First-principles data

Compound & Space group & Case & Method & Remark & Result \\
\hline
Cd4Zn2SeSTe4 & No. 5 & - & DFT-r2SCAN & - & effective mass of electrons 0.10 mₑ \\
ordered Hf$_{0.5}$Zr$_{0.5}$O$_2$ & Pmmn, No. 59 & (1 0 0) face, 5.4 Å slab & PBE0@PBE & - & VBM depth below vacuum 6.2 eV \\
ordered Ta$_{0.5}$Nb$_{0.5}$C & P4/mmm, No. 123 & (1 1 0) face, 4.4 Å slab & DFT-r2SCAN & doubtful & average DOS within approximately ±0.2 eV of the Fermi level 0.366 states/eV per atom \\
tungsten ditelluride & - & Nb on the W site in a sheet, 25% Nb doping & DFT-PBEsol & - & average DOS within approximately ±0.4 eV of the Fermi level 0.299 states/eV per atom \\
Hf$_8$N$_5$ & P$\bar{4}$m2, No. 115 & - & DFT-r2SCAN & - & average DOS within approximately ±0.4 eV of the Fermi level 0.432 states/eV per atom \\
Ba2TiMnO6 & Fm-3m & - & DFT-PBEsol & not the ground state & calculated maximum bandgap in the neighbourhood of the Fermi energy 0.901 eV; calculated energy gap between occupied and unoccupied states 0.901 eV \\
TaMoS$_2$Se$_2$ & P3m1, No. 156 & As on the S site (next to 3 Mo), -1.5% biaxial strain in the (0001) plane, 1/8 doping & PBE+D3(BJ) & - & substitution energy E$_{sub}$ 1.9 eV \\
CuPt-ordered Ga2AsSb & R3m & (11-20) surface, 8.5 Å film & DFT-PBE & - & VBM depth below vacuum 4.7 eV \\
AlIn$_2$Se$_2$S & - & two-dimensional crystal & PET-OMAD-S (machine-learned potential) & - & mixing energy relative to isostructural In$_3$Se$_2$S and Al$_3$Se$_2$S sheets -3.897 meV per atom \\
W$_2$Si$_3$C$_5$ & P3m1, No. 156 & N on the C site (site 5 of 5), 20% N doping & DFT-r2SCAN & - & average DOS within approximately ±0.4 eV of the Fermi level 0.403 states/eV per atom \\
ordered In$_{0.5}$Al$_{0.5}$P$_{0.5}$As$_{0.5}$ & R3m, No. 160 & (11$\bar{2}$0) face, 12.4 Å slab & DFT-HSE06 & - & calculated band gap E$_g$ 1.7 eV \\
ferroelectric orthorhombic hafnia & - & (1 0 0) face, 5.2 Å slab & DFT-r2SCAN & doubtful: a label or description may not fit the structure that was computed & VBM depth below vacuum 7.7 eV \\